First-principles data

At the DFT (r2SCAN) level, hexagonal BaZnBe2O4 in No. 190 shows a conduction-band effective mass of 0.59 m_e.
At the DFT (r2SCAN) level, monoclinic AgPS3 in No. 12 shows a conduction-band effective mass of 1.40 m_e.
At the r²SCAN+rVV10 level, C10H12Br6N4O in Fdd2 shows a conduction-band effective mass of 6.10 m_e.
At the r²SCAN+rVV10 level, tetragonal Pb4GeTe5 in No. 79 shows a conduction-band effective mass of 0.26 m_e.
At the r²SCAN+rVV10 level, orthorhombic K2PdSe2 in No. 71 shows a conduction-band effective mass of 0.58 m_e.
At the r²SCAN+rVV10 level, C2H6N4S in P-1 shows a conduction-band effective mass of 4.90 m_e.
At the DFT (r2SCAN) level, monoclinic Li3Hg2SbO6 in No. 12 shows a conduction-band effective mass of 0.34 m_e.
According to r²SCAN+rVV10, orthorhombic ordered HfSe1.5S0.5 in No. 31 has a conduction-band effective mass of 0.69 m_e.
According to DFT (r2SCAN), hexagonal Na6WN4 in No. 186 has a conduction-band effective mass of 2.50 m_e.
According to r²SCAN+rVV10, trigonal K2SnAs2Se6 in No. 147 has a conduction-band effective mass of 0.49 m_e.
At the r²SCAN+rVV10 level, La4Bi2S9 in Pnma shows a conduction-band effective mass of 0.78 m_e.
At the r²SCAN+rVV10 level, orthorhombic Cs4AuH3 in No. 47 shows a conduction-band effective mass of 0.42 m_e.
At the DFT (r2SCAN) level, PmBiPa2O8 in Pmmm shows a conduction-band effective mass of 1.50 m_e.
At the r²SCAN+rVV10 level, monoclinic Cs3La2AcS6 in No. 12 shows a conduction-band effective mass of 0.57 m_e.
According to r²SCAN+rVV10, monoclinic K2TcI6 (potassium hexaiodotechnetate) in No. 14 has a conduction-band effective mass of 1.80 m_e.
At the r²SCAN+rVV10 level, monoclinic TlPaCl5 in No. 15 shows a conduction-band effective mass of 30.00 m_e.
At the DFT (r2SCAN) level, t-CPPD (Ca2P2O7·2H2O) shows a conduction-band effective mass of 0.55 m_e.
At the DFT (r2SCAN) level, cubic YAlF6 in No. 225 shows a conduction-band effective mass of 0.63 m_e.
At the r²SCAN+U level, RbBaMnO4 in Pnma shows a conduction-band effective mass of 3.80 m_e.
At the DFT (r2SCAN) level, monoclinic Sr2Ir(OH)8 in No. 14 shows a conduction-band effective mass of 12.00 m_e.
According to r²SCAN+rVV10, rhombohedral Rb3Tb3TeS8 in No. 166 has a conduction-band effective mass of 0.51 m_e.
At the DFT (r2SCAN) level, monoclinic K3Eu(PO4)2 in No. 11 shows a conduction-band effective mass of 18.00 m_e.
According to r²SCAN+rVV10, monoclinic CsKSiSeS2 in No. 12 has a conduction-band effective mass of 1.10 m_e.
At the r²SCAN+U+rVV10 level, Tl2HgMnCl6 in C2/m shows a conduction-band effective mass of 0.62 m_e.